| Formula | System | Method | Remark | Result |
|---|---|---|---|---|
| clean (110)-oriented RuAl surface | Si atom (in C2H6Si; bonded to 2 C, and to 2 Ru of the surface) of reacted SiMe3Cl (split into C2H6Si (on Ru), CH3 (on Ru) and Cl (on Al and Ru)), coverage 1.00 × 10¹⁴ cm⁻² | RPBE ΔSCF on r²SCAN+rVV10 geometries | not checked against measurements; other products may be lower | Si 2p3/2 core-level shift (CLS) referenced to Si with 3 C and one Cl as neighbors in the free chlorotrimethylsilane molecule, with the adsorbate-free substrate's work function added -3.06 eV |
| bare Ru(0001) surface | Si atom (in C2H6NSi; bonded to N, and to 3 Ru of the surface) of reacted SiH3(NMe2) (split into C2H6NSi (on Ru) and 3 × H (on Ru)), coverage 0.99 × 10¹⁴ cm⁻² | r²SCAN ΔSCF on r²SCAN+rVV10 geometries | not checked against measurements; other products may be lower | core-level Si 2p3/2 binding-energy shift (relative to Si bonded to 3 H and N in gaseous SiH3(NMe2), after adding the adsorbate-free surface's work function) -2.12 eV; initial-state part of the Si 2p3/2 shift (relative to Si bonded to 3 H and N in gaseous SiH3(NMe2), after adding the adsorbate-free surface's work function) 1.37 eV; final-state (screening) part of the Si 2p3/2 shift (relative to Si bonded to 3 H and N in gaseous SiH3(NMe2), after adding the adsorbate-free surface's work function) -3.49 eV |
| am-SiO2 with a surface OH concentration of 4.1 per nm² | Si atom (in Cl4HOSi2; bonded to 3 Cl and Si) of the adsorbed product of the step O-Si(SiCl3)Cl2* + H2O → O-Si(SiCl3)Cl(OH)* + HCl (earlier: Si2Cl6 binds at O-H and loses Cl as HCl; SiCl3 = trichlorosilyl), coverage 0.69 × 10¹⁴ cm⁻² | PBEsol ΔSCF on r²SCAN+rVV10 geometries | not checked against measurements; one small patch, and a learned potential made the glass; the surface is metastable, as it has a lower form; the product may have lower forms | Si 2p3/2 XPS chemical shift referenced to the Si atom bonded to Si and 3 Cl in the free Si2Cl6 molecule -0.69 eV |
| bare (0001) surface of α-Al2O3 | Si atom (in Cl2HSi; bonded to H and 2 Cl, and to O of the surface) of reacted SiHCl3 (split into Cl2HSi (on Al and O) and Cl (on Al)), coverage 0.73 × 10¹⁴ cm⁻² | HSE06 ΔSCF on r²SCAN+rVV10 geometries | not checked against measurements; other products may be lower | Si 2p3/2 core-level shift relative to Si bonded to H and 3 Cl in gas-phase SiHCl3 -1.04 eV |
| am-InGaZnO4 with a surface OH concentration of 6.9 per nm² | Si atom (bonded to 3 C, and to O of the surface) of intact adsorbed SiMe3Cl, coverage 0.86 × 10¹⁴ cm⁻² | r²SCAN ΔSCF on r²SCAN+rVV10 geometries | not checked against measurements; one small patch, and a learned potential made the glass; the surface is metastable, as it has a lower form; partly dissociated, with a bond stretched by over 18%; at best metastable, as a reacted form is lower | Si 2p3/2 XPS chemical shift vs. Si bonded to 3 C and one Cl in gas-phase TMCS -1.13 eV; initial-state part of the Si 2p3/2 shift (relative to Si bonded to 3 C and Cl in gaseous SiMe3Cl) -0.05 eV; final-state (screening) part of the Si 2p3/2 shift (relative to Si bonded to 3 C and Cl in gaseous SiMe3Cl) -1.08 eV |
| Si(100)-(2×1), with one OH and one H on each dimer, and every OH on the same side of the row | Si atom (in SiH3; bonded to 3 H, and to Si of the surface) of reacted Si2H6 (split into SiH3 (on Si) and H4OSi (with OH from the slab, with no bond to the surface)), coverage 0.85 per nm² | PBEsol ΔSCF on r²SCAN+rVV10 geometries | not checked against measurements; other products may be lower | Si 2p3/2 XPS chemical shift referenced to the Si atom bonded to Si and 3 H in the free Si2H6 molecule -2.04 eV |
| bare Mo(110) surface | Si atom (bonded to C and 3 Cl) of intact adsorbed Si(nPr)Cl3, coverage 0.89 × 10¹⁴ cm⁻² | r²SCAN ΔSCF on r²SCAN+rVV10 geometries | not checked against measurements; at best metastable, as a reacted form is lower | core-level Si 2p3/2 binding-energy shift (relative to Si bonded to C and 3 Cl in gaseous Si(nPr)Cl3, after adding the adsorbate-free surface's work function) -1.34 eV; initial-state part of the Si 2p3/2 shift (relative to Si bonded to C and 3 Cl in gaseous Si(nPr)Cl3, after adding the adsorbate-free surface's work function) 1.25 eV; final-state (screening) part of the Si 2p3/2 shift (relative to Si bonded to C and 3 Cl in gaseous Si(nPr)Cl3, after adding the adsorbate-free surface's work function) -2.59 eV |
| clean m-HfO2(-111) | Si atom (in C3H9Si; bonded to 3 C, and to O of the surface) of the adsorbed product of the step SiMe3Cl → SiMe3* + Cl*, coverage 0.76 × 10¹⁴ cm⁻² | PBEsol ΔSCF on r²SCAN+rVV10 geometries | not checked against measurements; the product may have lower forms | Si 2p3/2 XPS chemical shift vs. Si bonded to 3 C and one Cl in gas-phase TMCS -1.14 eV |
| bare Cu(111) | Si atom (in Cl3Si; bonded to 3 Cl, and to Cu of the surface) of reacted SiCl4 (split into Cl3Si (on Cu) and Cl (on Cu)), coverage 1.14 per nm² | PBEsol ΔSCF on r²SCAN+rVV10 geometries | not checked against measurements; other products may be lower | silicon 2p3/2 core-electron binding energy shift (ΔCEBE) from Si bonded to 4 Cl in gaseous SiCl4, after addition of the work function of the surface without adsorbate -3.66 eV |
| bare Ir(111) surface | Si atom (in CH3Cl2Si; bonded to C and 2 Cl, and to Ir of the surface) of reacted SiMeCl3 (split into CH3Cl2Si (on Ir) and Cl (on Ir)), coverage 0.98 × 10¹⁴ cm⁻² | r²SCAN ΔSCF on r²SCAN+rVV10 geometries | not checked against measurements; other products may be lower | core-level Si 2p3/2 binding-energy shift (relative to Si bonded to C and 3 Cl in gaseous SiMeCl3, after adding the adsorbate-free surface's work function) -2.89 eV; initial-state part of the Si 2p3/2 shift (relative to Si bonded to C and 3 Cl in gaseous SiMeCl3, after adding the adsorbate-free surface's work function) -0.27 eV; final-state (screening) part of the Si 2p3/2 shift (relative to Si bonded to C and 3 Cl in gaseous SiMeCl3, after adding the adsorbate-free surface's work function) -2.62 eV |
| bare CoSi2(111), ending in a Si-Co-Si trilayer | Si atom (bonded to 4 O, and to Co of the surface) of intact adsorbed Si(OEt)4, coverage 0.91 per nm² | r²SCAN ΔSCF on r²SCAN+rVV10 geometries | not checked against measurements | core-level Si 2p3/2 binding-energy shift (relative to Si bonded to 4 O in gaseous Si(OEt)4, after adding the adsorbate-free surface's work function) 0.13 eV; initial-state part of the Si 2p3/2 shift (relative to Si bonded to 4 O in gaseous Si(OEt)4, after adding the adsorbate-free surface's work function) 2.96 eV; final-state (screening) part of the Si 2p3/2 shift (relative to Si bonded to 4 O in gaseous Si(OEt)4, after adding the adsorbate-free surface's work function) -2.83 eV |